Calculated properties

initially bare anatase TiO2(101), after replacing 7.8 O per nm² by S, 1.16 nm² cell by rev-vdW-DF2//r²SCAN+rVV10 => shift of the vacuum level from the unmodified surface (against the potential deep in the slab) 0.71 eV
monolayer MoS2, after replacing 1.4 S per nm² by F, 1.40 nm² cell by RPBE//r²SCAN+rVV10 => shift of the vacuum level from the unmodified surface (against the potential deep in the slab) 0.07 eV
β-Si3N4(0001) with 6.0 NH2 and 6.0 NH per nm², after F-for-NH2 exchange at 2.0 per nm², cell area 1.50 nm² by HSE06//r²SCAN+rVV10 => shift of the vacuum level from the unmodified surface (against the potential deep in the slab) 0.58 eV
initially pristine α-Al2O3(0001) after substitution of 2 Cl for each of 2.9 O atoms per nm², cell area 1.37 nm² by RPBE//r²SCAN+rVV10 => shift of the vacuum level from the unmodified surface (against the potential deep in the slab) 2.61 eV